When H at the Σ7 (321)[-111] symmetric tilt grain boundary in bcc W (one solute atom per 0.94 nm²) is calculated with RPBE (remark: the same calculation in r2SCAN missed its lab check), the lowest segregation energy, referenced to an interstitial site in bulk W (negative values favour segregation) is -0.96 eV.